Calculated properties

[r2SCAN+rVV10] one Ne atom on free-standing pristine monolayer InSe: zero-point correction to the energy relative to the free gas (at the transition state for passing through) = 0.041 eV